[r2SCAN meta-GGA] La2CoIn (P4/mmm): modulus of the cobalt nuclear quadrupole coupling e²Qq/h = 11.2 MHz, highest-frequency Co NQR line = 2.41 MHz, V_zz(In) = -8.74 ×10²¹ V/m², EFG asymmetry parameter η at the In site = 0.00, modulus of the indium nuclear quadrupole coupling e²Qq/h = 163 MHz, highest-frequency In NQR line = 27.2 MHz
[r2SCAN+rVV10] C10H8N2O4S (P-1): energy offset between the first and second valence bands = 0.26 eV